Relaxed structures from a DFT study of Sc on Si's site at the Si core of the 30° Shockley partial in SiC (F-43m)

They can include metastable forms and reference structures, such as a clean host or a free molecule. Learned potentials proposed many of the starting structures, and made any amorphous part.

The defect in the perfect supercell (C288ScSi287, charge -1), relaxed in r2SCAN:
576
Lattice="16.0065 -15.0911 0 16.0065 15.0911 0 0 0 12.3218" pbc="T T T"
C 16.007 -13.204 0
Si 17.784 -12.578 0
C 12.449 -10.685 0.001
C 17.782 -10.692 0.001
Si 14.227 -10.06 0
Si 19.56 -10.064 0
C 8.892 -8.171 0
C 14.225 -8.174 0
C 19.553 -8.179 0.002
Si 10.67 -7.544 0
Si 16.004 -7.546 0
Si 21.332 -7.549 -0.001
C 10.67 -5.658 0
C 16 -5.66 0.001
C 21.3 -5.661 0.02
Si 7.115 -5.029 0
Si 12.448 -5.03 0
Si 17.779 -5.032 0.001
C 7.115 -3.143 0
C 12.449 -3.145 0
C 17.782 -3.145 0
C 23.118 -3.142 0
C 28.458 -3.144 -0.001
Si 3.558 -2.515 0
Si 8.893 -2.515 0
Si 14.228 -2.517 0
Si 19.564 -2.517 0
C 3.558 -0.629 0
C 8.893 -0.63 0
C 14.229 -0.632 0
C 19.563 -0.628 0
C 24.886 -0.589 0.02
C 30.239 -0.626 0
Si 0.001 -0.001 0.001
Si 5.336 -0.001 0
Si 10.672 0 0
Si 16.007 -0.001 0
Si 21.343 0 0
Si 26.677 0.01 -0.001
C 5.335 1.883 0
C 10.672 1.883 0
C 16.008 1.884 -0.001
C 21.341 1.889 0
C 26.677 1.898 0.002
Si 7.115 2.514 0.001
Si 12.451 2.512 -0.001
Si 17.786 2.515 -0.001
Si 23.119 2.521 0.001
Si 28.457 2.52 0
C 7.113 4.396 0
C 12.453 4.394 0
C 17.787 4.401 -0.001
C 23.119 4.408 0.001
Si 8.894 5.033 0
Si 14.228 5.03 0
Si 19.564 5.031 0
Si 24.898 5.034 0
C 8.893 6.914 -0.001
C 14.232 6.914 0.001
C 19.566 6.918 0
Si 10.69 7.534 0.027
Si 16.007 7.546 0
Si 21.342 7.548 0
C 16.015 9.432 0
C 21.345 9.434 0
Si 12.466 10.047 0.027
Si 17.788 10.061 -0.001
C 17.788 11.947 0
Si 14.226 12.574 0
C 10.776 9.357 0.17
Si 15.116 -12.577 1.54
C 15.115 -10.69 1.541
C 20.452 -10.691 1.54
Si 11.559 -10.059 1.541
Si 16.894 -10.062 1.541
C 11.558 -8.172 1.541
C 16.89 -8.176 1.541
C 22.229 -8.176 1.54
Si 8.003 -7.543 1.54
Si 13.337 -7.545 1.541
Si 18.669 -7.546 1.542
C 8.004 -5.657 1.54
C 13.335 -5.66 1.54
C 18.657 -5.66 1.547
C 24.008 -5.659 1.538
Si 9.781 -5.029 1.54
Si 15.114 -5.032 1.541
Si 20.434 -5.032 1.548
C 4.449 -3.143 1.54
C 9.782 -3.144 1.54
C 15.115 -3.146 1.54
C 20.447 -3.143 1.543
C 25.787 -3.143 1.538
Si 6.226 -2.514 1.54
Si 11.56 -2.516 1.54
Si 16.895 -2.517 1.54
Si 22.232 -2.516 1.538
Si 27.565 -2.519 1.536
C 0.892 -0.628 1.541
C 6.226 -0.629 1.54
C 11.561 -0.631 1.54
C 16.895 -0.63 1.54
C 22.228 -0.624 1.543
C 27.566 -0.626 1.54
Si 2.669 0 1.54
Si 8.004 0 1.54
Si 13.34 -0.003 1.54
Si 18.675 -0.001 1.54
Si 24.004 0.018 1.548
Si 29.344 -0.001 1.539
C 2.668 1.886 1.54
C 8.004 1.883 1.541
C 13.341 1.881 1.54
C 18.674 1.886 1.54
C 24.004 1.903 1.547
C 29.345 1.888 1.54
Si 4.447 2.515 1.54
Si 9.783 2.514 1.54
Si 15.118 2.513 1.54
Si 20.453 2.516 1.54
Si 25.786 2.521 1.542
C 9.784 4.395 1.541
C 15.12 4.398 1.54
C 20.453 4.403 1.54
C 25.787 4.408 1.541
Si 6.226 5.032 1.539
Si 11.568 5.014 1.549
Si 16.897 5.03 1.54
Si 22.23 5.034 1.541
C 16.9 6.916 1.54
C 22.232 6.92 1.54
Si 8.006 7.548 1.536
Si 13.345 7.541 1.547
Si 18.676 7.546 1.54
C 18.68 9.433 1.54
Si 15.135 10.059 1.549
Si 20.455 10.062 1.54
C 15.124 11.948 1.541
Si 16.898 12.576 1.54
Si 25.807 -5.044 1.56
C 11.577 6.88 1.56
C 13.379 9.429 1.56
C 16.007 -13.205 3.081
Si 17.785 -12.576 3.08
C 12.448 -10.689 3.081
C 17.784 -10.69 3.081
Si 14.226 -10.062 3.081
Si 19.564 -10.06 3.08
C 8.891 -8.171 3.081
C 14.224 -8.175 3.081
C 19.561 -8.175 3.081
Si 10.669 -7.545 3.081
Si 16.003 -7.546 3.081
Si 21.342 -7.544 3.079
C 10.669 -5.658 3.08
C 15.998 -5.66 3.083
C 21.336 -5.658 3.082
Si 7.116 -5.028 3.08
Si 12.447 -5.031 3.08
Si 17.776 -5.031 3.083
Si 23.121 -5.031 3.077
C 7.116 -3.143 3.08
C 12.448 -3.145 3.08
C 17.781 -3.144 3.081
C 23.118 -3.142 3.08
C 28.458 -3.145 3.08
Si 3.559 -2.514 3.081
Si 8.893 -2.515 3.08
Si 14.227 -2.517 3.08
Si 19.562 -2.515 3.081
Si 24.9 -2.515 3.077
C 3.559 -0.628 3.081
C 8.893 -0.63 3.081
C 14.228 -0.633 3.08
C 19.56 -0.627 3.081
C 24.896 -0.623 3.082
C 30.235 -0.629 3.08
Si -0.001 -0.001 3.08
Si 5.337 0.001 3.081
Si 10.672 -0.001 3.081
Si 16.007 -0.002 3.08
Si 21.34 0.001 3.081
Si 26.676 -0.001 3.079
C 5.337 1.886 3.081
C 10.673 1.882 3.081
C 16.008 1.883 3.079
C 21.34 1.89 3.081
C 26.676 1.889 3.081
Si 7.115 2.516 3.08
Si 12.454 2.506 3.083
Si 17.785 2.515 3.08
Si 23.117 2.523 3.083
Si 28.454 2.514 3.08
C 7.115 4.401 3.08
C 12.458 4.384 3.086
C 17.787 4.401 3.08
C 23.118 4.409 3.083
Si 8.896 5.032 3.08
Si 14.232 5.025 3.082
Si 19.564 5.032 3.08
Si 24.897 5.034 3.081
C 8.895 6.915 3.08
C 14.239 6.91 3.084
C 19.567 6.918 3.08
Si 10.679 7.542 3.083
Si 16.013 7.544 3.082
Si 21.343 7.549 3.08
C 10.675 9.429 3.107
C 16.026 9.43 3.086
C 21.346 9.434 3.08
Si 12.456 10.055 3.083
Si 17.795 10.061 3.083
C 17.79 11.948 3.081
Si 14.228 12.573 3.08
Si 15.116 -12.577 4.621
C 15.116 -10.69 4.621
C 20.453 -10.69 4.621
Si 11.558 -10.061 4.621
Si 16.895 -10.061 4.621
C 11.558 -8.174 4.621
C 16.893 -8.175 4.621
C 22.231 -8.175 4.621
Si 8.002 -7.543 4.621
Si 13.336 -7.546 4.621
Si 18.673 -7.545 4.621
C 8.004 -5.657 4.621
C 13.333 -5.66 4.621
C 18.668 -5.659 4.621
C 24.007 -5.658 4.62
Si 9.781 -5.029 4.621
Si 15.111 -5.032 4.621
Si 20.451 -5.03 4.621
Si 25.792 -5.033 4.62
C 4.45 -3.142 4.621
C 9.782 -3.144 4.621
C 15.114 -3.146 4.621
C 20.449 -3.143 4.62
C 25.786 -3.142 4.62
Si 6.227 -2.513 4.621
Si 11.56 -2.516 4.621
Si 16.894 -2.516 4.621
Si 22.232 -2.516 4.62
Si 27.566 -2.519 4.62
C 0.891 -0.629 4.621
C 6.227 -0.628 4.621
C 11.561 -0.632 4.621
C 16.894 -0.629 4.621
C 22.229 -0.626 4.62
C 27.566 -0.628 4.621
Si 2.668 0 4.621
Si 8.005 0.001 4.621
Si 13.341 -0.006 4.621
Si 18.673 0 4.621
Si 24.009 0.002 4.62
Si 29.344 -0.002 4.621
C 2.668 1.887 4.621
C 8.005 1.885 4.621
C 13.344 1.875 4.621
C 18.673 1.887 4.621
C 24.007 1.892 4.62
C 29.345 1.887 4.621
Si 4.447 2.516 4.621
Si 9.784 2.515 4.621
Si 15.12 2.511 4.621
Si 20.451 2.517 4.621
Si 25.786 2.516 4.621
C 9.785 4.398 4.621
C 15.123 4.395 4.621
C 20.452 4.404 4.621
C 25.786 4.404 4.621
Si 6.226 5.032 4.621
Si 11.566 5.023 4.621
Si 16.899 5.029 4.621
Si 22.229 5.036 4.621
C 11.569 6.907 4.621
C 16.904 6.914 4.621
C 22.231 6.922 4.621
Si 8.007 7.547 4.62
Si 13.345 7.541 4.621
Si 18.679 7.546 4.621
C 13.351 9.428 4.621
C 18.687 9.432 4.621
Si 15.126 10.058 4.621
Si 20.459 10.063 4.621
C 15.121 11.946 4.621
Si 16.897 12.575 4.621
C 10.675 9.43 6.134
C 16.007 -13.205 6.161
Si 17.785 -12.576 6.161
C 12.448 -10.689 6.161
C 17.784 -10.69 6.161
Si 14.226 -10.062 6.161
Si 19.564 -10.06 6.161
C 8.891 -8.171 6.161
C 14.224 -8.175 6.16
C 19.561 -8.175 6.161
Si 10.669 -7.545 6.161
Si 16.003 -7.546 6.16
Si 21.342 -7.544 6.162
C 10.669 -5.658 6.161
C 15.998 -5.66 6.159
C 21.336 -5.659 6.159
Si 7.116 -5.028 6.161
Si 12.447 -5.031 6.161
Si 17.776 -5.031 6.158
Si 23.121 -5.031 6.164
C 7.116 -3.143 6.161
C 12.448 -3.145 6.161
C 17.781 -3.144 6.16
C 23.118 -3.142 6.161
C 28.458 -3.146 6.161
Si 3.559 -2.514 6.161
Si 8.893 -2.515 6.161
Si 14.227 -2.517 6.161
Si 19.562 -2.515 6.16
Si 24.9 -2.515 6.164
C 3.559 -0.628 6.161
C 8.893 -0.63 6.161
C 14.229 -0.633 6.162
C 19.56 -0.627 6.16
C 24.896 -0.623 6.159
C 30.235 -0.629 6.161
Si -0.001 -0.001 6.161
Si 5.337 0.001 6.161
Si 10.672 -0.002 6.161
Si 16.007 -0.002 6.162
Si 21.34 0.001 6.16
Si 26.676 -0.001 6.162
C 5.337 1.886 6.161
C 10.673 1.882 6.16
C 16.008 1.883 6.162
C 21.34 1.89 6.16
C 26.676 1.889 6.161
Si 7.115 2.516 6.161
Si 12.454 2.506 6.158
Si 17.785 2.515 6.162
Si 23.117 2.523 6.158
Si 28.454 2.514 6.161
C 7.115 4.401 6.161
C 12.458 4.384 6.155
C 17.787 4.401 6.162
C 23.118 4.409 6.159
Si 8.896 5.032 6.161
Si 14.232 5.025 6.159
Si 19.564 5.032 6.161
Si 24.897 5.034 6.16
C 8.895 6.915 6.161
C 14.239 6.909 6.157
C 19.567 6.918 6.162
Si 10.679 7.542 6.158
Si 16.013 7.544 6.159
Si 21.343 7.549 6.161
C 16.026 9.431 6.155
C 21.346 9.434 6.162
Si 12.456 10.055 6.158
Si 17.795 10.061 6.158
C 17.79 11.948 6.16
Si 14.228 12.573 6.162
Si 15.116 -12.577 7.701
C 15.115 -10.69 7.701
C 20.452 -10.691 7.701
Si 11.559 -10.059 7.701
Si 16.894 -10.062 7.701
C 11.558 -8.172 7.701
C 16.89 -8.176 7.7
C 22.229 -8.175 7.702
Si 8.003 -7.543 7.701
Si 13.337 -7.545 7.701
Si 18.669 -7.546 7.7
C 8.004 -5.657 7.702
C 13.335 -5.66 7.701
C 18.657 -5.66 7.694
C 24.008 -5.659 7.702
Si 9.781 -5.029 7.701
Si 15.114 -5.032 7.701
Si 20.434 -5.032 7.693
Si 25.807 -5.044 7.681
C 4.449 -3.143 7.701
C 9.782 -3.144 7.701
C 15.115 -3.146 7.701
C 20.447 -3.143 7.698
C 25.787 -3.142 7.702
Si 6.226 -2.514 7.701
Si 11.56 -2.516 7.701
Si 16.895 -2.516 7.701
Si 22.232 -2.516 7.703
Si 27.564 -2.519 7.705
C 0.892 -0.628 7.7
C 6.226 -0.629 7.701
C 11.561 -0.631 7.701
C 16.895 -0.63 7.702
C 22.228 -0.624 7.698
C 27.566 -0.626 7.702
Si 2.669 0 7.701
Si 8.004 0 7.701
Si 13.34 -0.003 7.702
Si 18.675 -0.001 7.702
Si 24.004 0.018 7.693
Si 29.344 -0.001 7.702
C 2.669 1.886 7.701
C 8.004 1.883 7.7
C 13.341 1.881 7.702
C 18.674 1.886 7.702
C 24.004 1.903 7.694
C 29.345 1.888 7.701
Si 4.447 2.515 7.701
Si 9.783 2.514 7.701
Si 15.118 2.513 7.702
Si 20.453 2.516 7.701
Si 25.786 2.52 7.7
C 9.784 4.395 7.7
C 15.12 4.398 7.702
C 20.453 4.403 7.701
C 25.787 4.408 7.7
Si 6.226 5.032 7.702
Si 11.568 5.014 7.692
Si 16.897 5.03 7.702
Si 22.23 5.034 7.701
C 11.576 6.88 7.681
C 16.9 6.916 7.702
C 22.232 6.92 7.701
Si 8.006 7.549 7.705
Si 13.345 7.541 7.695
Si 18.676 7.546 7.702
C 13.379 9.429 7.681
C 18.68 9.433 7.702
Si 15.135 10.059 7.692
Si 20.455 10.062 7.702
C 15.124 11.948 7.7
Si 16.898 12.576 7.701
C 10.776 9.357 9.07
C 16.007 -13.204 9.241
Si 17.784 -12.578 9.241
C 12.449 -10.685 9.241
C 17.781 -10.692 9.241
Si 14.227 -10.06 9.241
Si 19.56 -10.064 9.242
C 8.892 -8.171 9.241
C 14.225 -8.173 9.241
C 19.553 -8.179 9.24
Si 10.67 -7.544 9.241
Si 16.004 -7.546 9.241
Si 21.332 -7.548 9.242
C 10.67 -5.658 9.241
C 16 -5.66 9.241
C 21.3 -5.661 9.221
Si 7.115 -5.029 9.242
Si 12.448 -5.03 9.241
Si 17.779 -5.032 9.24
Si 23.085 -5.043 9.243
C 7.115 -3.143 9.241
C 12.449 -3.145 9.242
C 17.782 -3.145 9.241
C 23.118 -3.142 9.24
C 28.458 -3.143 9.242
Si 3.558 -2.515 9.241
Si 8.893 -2.515 9.241
Si 14.228 -2.517 9.242
Si 19.564 -2.517 9.241
Si 24.899 -2.478 9.243
C 3.558 -0.629 9.241
C 8.893 -0.63 9.241
C 14.229 -0.632 9.242
C 19.563 -0.628 9.241
C 24.886 -0.589 9.221
C 30.239 -0.626 9.241
Si 0.001 -0.001 9.241
Si 5.336 0 9.241
Si 10.672 -0.001 9.242
Si 16.007 -0.001 9.242
Si 21.343 0 9.241
Si 26.676 0.01 9.242
C 5.335 1.884 9.241
C 10.672 1.883 9.241
C 16.008 1.884 9.242
C 21.341 1.889 9.241
C 26.677 1.898 9.24
Si 7.115 2.514 9.241
Si 12.451 2.512 9.242
Si 17.786 2.515 9.242
Si 23.119 2.521 9.24
Si 28.457 2.52 9.242
C 7.113 4.396 9.241
C 12.453 4.394 9.241
C 17.787 4.401 9.242
C 23.119 4.408 9.241
Si 8.894 5.033 9.242
Si 14.228 5.03 9.241
Si 19.564 5.031 9.242
Si 24.898 5.034 9.241
C 8.893 6.914 9.242
C 14.232 6.914 9.241
C 19.566 6.918 9.242
Si 10.69 7.534 9.214
Si 16.007 7.546 9.241
Si 21.342 7.548 9.242
C 16.015 9.432 9.241
C 21.345 9.434 9.242
Si 12.466 10.047 9.214
Si 17.788 10.061 9.242
C 17.788 11.947 9.241
Si 14.226 12.574 9.242
Si 15.12 -12.571 10.782
C 15.118 -10.685 10.782
C 20.442 -10.703 10.782
Si 11.559 -10.058 10.782
Si 16.895 -10.06 10.782
C 11.559 -8.172 10.782
C 16.891 -8.175 10.782
C 22.203 -8.21 10.782
Si 23.975 -7.557 10.781
Si 8.003 -7.543 10.782
Si 13.337 -7.545 10.782
Si 18.669 -7.547 10.782
C 8.004 -5.657 10.782
C 13.336 -5.659 10.782
C 18.662 -5.661 10.782
C 23.799 -5.734 10.781
Si 9.782 -5.029 10.782
Si 15.115 -5.031 10.782
Si 20.443 -5.034 10.781
Sc 25.783 -5.027 10.782
C 4.449 -3.143 10.782
C 9.782 -3.144 10.782
C 15.116 -3.146 10.782
C 20.449 -3.145 10.781
C 25.788 -2.92 10.781
Si 6.226 -2.514 10.782
Si 11.56 -2.516 10.782
Si 16.896 -2.517 10.782
Si 22.235 -2.517 10.781
Si 27.565 -2.479 10.781
C 0.891 -0.63 10.782
C 6.226 -0.629 10.782
C 11.561 -0.631 10.782
C 16.896 -0.63 10.782
C 22.231 -0.625 10.781
C 27.59 -0.59 10.782
Si 2.667 -0.002 10.782
Si 8.004 0 10.782
Si 13.34 -0.002 10.782
Si 18.675 -0.001 10.781
Si 24.01 0.011 10.781
Si 29.354 0.016 10.782
C 2.665 1.882 10.782
C 8.004 1.884 10.782
C 13.341 1.881 10.782
C 18.675 1.886 10.782
C 24.007 1.899 10.782
C 29.353 1.901 10.782
Si 4.442 2.509 10.782
Si 9.783 2.516 10.782
Si 15.118 2.514 10.782
Si 20.453 2.516 10.781
Si 25.788 2.521 10.782
C 9.783 4.398 10.781
C 15.119 4.399 10.782
C 20.453 4.403 10.782
C 25.787 4.408 10.782
Si 6.213 5.016 10.782
Si 11.562 5.031 10.781
Si 16.896 5.03 10.782
Si 22.231 5.034 10.782
C 11.564 6.912 10.781
C 16.899 6.916 10.782
C 22.232 6.92 10.782
Si 13.337 7.547 10.781
Si 18.675 7.546 10.782
C 13.344 9.431 10.781
C 18.68 9.432 10.782
Si 15.117 10.059 10.781
Si 20.455 10.062 10.782
C 15.12 11.947 10.781
Si 16.895 12.575 10.782
Si 23.085 -5.043 12.32
Si 24.899 -2.478 12.32
